the gas-phase abstraction MoO2I2 + CH3 → MoO2I + CH3I was studied in transition-state theory with Eckart tunneling on ωB97M-V//ωB97X-D3(BJ) (remark: not checked against measurements; part of the path wasn't followed, so the barrier may be higher), where its log10(k_∞/cm³ molecule⁻¹ s⁻¹) at 100 °C equals -16.2, its log10(k_∞/cm³ molecule⁻¹ s⁻¹) at 200 °C equals -15.4, its log10(k_∞/cm³ molecule⁻¹ s⁻¹) at 300 °C equals -14.9 and its log10(k_∞/cm³ molecule⁻¹ s⁻¹) at 400 °C equals -14.5.